Calculated properties

formula, space group, case, method, calculated band gap [eV], experimental value
WCoCuAl, "P4mm, #99", [100] axis strained uniaxially by -1%, DFT (PBEsol), 0.00, -
MoTe2, -, 2D sheet, HSE06 hybrid DFT, 1.60, -
alpha-Ga2O3, -, "[1-100] axis strained by +1.5%, remaining dimensions unchanged", HSE06@PBE, 4.20, "unstrained Ga2O3 (α, corundum, R-3c): band gap 5.1 eV"
clinopyroxene CaMgSi2O6, -, -, DFT-LDA, 5.25, -